Calculated properties

Q: What does r2SCAN+rVV10 give for a Ti atom (in C2H8NOTi; bonded to O and N, and to 2 O of the surface) of the adsorbed product of the step (O)2Ti(NMe2)2* + H2O → (O)2Ti(NMe2)(OH)* + HNMe2 (earlier: Ti(NMe2)4 binds at O-H and loses NMe2 as HNMe2, then the grafted group loses NMe2 as HNMe2 to another O-H) on anatase TiO2(001) hydroxylated to 4.7 terminal OH groups/nm² (adsorbed at an areal density of 0.78/nm²) (remark: the real surface's full reconstruction is left out; one NMe2 had taken a further hydrogen beforehand, which the equation doesn't show; the product may have lower forms)?
A: The Ti–O bond length is 1.80 Å, the Ti–N bond length is 2.09 Å, the shortest adsorbate–surface Ti–O distance is 1.74 Å, the maximum Ti–O bond distance to the substrate is 1.76 Å and the height h above the top non-H atom of the adsorbate-free slab is 1.0 Å.